DFT results

When the reaction O-Hf(MeCp)2(OMe)* + H2O → O-Hf(MeCp)2(OH)* + MeOH (co-reactant's ligand exchange; following O-H* + Hf(MeCp)2Me(OMe) → O-Hf(MeCp)2(OMe)* + CH4; the grafted Hf is bonded to one O of the surface) on α-cristobalite SiO₂(101) with 4.9 single Si-OH groups per nm² (1.63 nm² simulation cell) is calculated with transition-state theory on HSE06-D3(BJ)//r2SCAN+rVV10 (remark: r2SCAN+rVV10 missed its lab check on barriers; a higher saddle may lie on the way), the log10(rate/s⁻¹) per free site from the gas at 1 Torr, 100 °C is -8.6, the log10(rate/s⁻¹) per free site from the gas at 1 Torr, 200 °C is -6.6, the log10(rate/s⁻¹) per free site from the gas at 1 Torr, 300 °C is -5.2, the log10(rate/s⁻¹) per free site from the gas at 1 Torr, 400 °C is -4.3, the log₁₀ of the first-order rate constant for reaction from the adsorbed state, in s⁻¹, at 100 °C is -6.9 and the log₁₀ of the first-order rate constant for reaction from the adsorbed state, in s⁻¹, at 200 °C is -3.0.
When the etch step (*Ge)2(*GeH)SiH + HCl(g) → (*Ge)2SiHCl + *GeH2 (HCl breaking the Si-Ge dimer bond; Ge in place of three of the site's Si neighbours) on Si(100)(2×1)-H, one H atop each dimer atom (in-plane supercell area: 1.18 nm2) is calculated with transition-state theory on rev-vdW-DF2//r2SCAN+rVV10 (remark: r2SCAN+rVV10 missed its lab check on barriers), the log10(rate/s⁻¹) per free site, from the gas at 1 Torr and 25 °C is -14.7, the log10(rate/s⁻¹) per free site, from the gas at 1 Torr and 250 °C is -7.0, the log10(rate/s⁻¹) per free site, from the gas at 1 Torr and 600 °C is -2.8 and the log10 of the first-order rate constant in s⁻¹ for reaction of the adsorbed reactant at 25 °C is -8.2.